Simulation summary

Formula, System, Functional, Remark, IR intensity per cell summed over both in-plane directions [km/mol]
low-cristobalite SiO₂(101) (single-silanol coverage: 4.9 nm⁻²), "band of the antisymmetric deformation of CH3 bonded to In (4 modes per cell) at the reacting site after the step O-SiMe3* + InMe3 → O-InMe2* + SiMe4 (earlier: SiMe3(NMe2) binds at O-H and loses NMe2 as HNMe2), simulation cell of 1.6 nm²", PBEsol, "not checked against measurements; another conformer than in r2SCAN+rVV10; the product may have lower forms; rough, from few k-points", 1.5